Computed values

DFT-PBEsol gives orthorhombic MgRb2CsBr5 in Immm, #71 an energy of formation of -1.82 eV/atom.
DFT (r2SCAN) gives hexagonal RhAuO2 in P63/mmc, #194 a volume of 12.7 Å³/atom.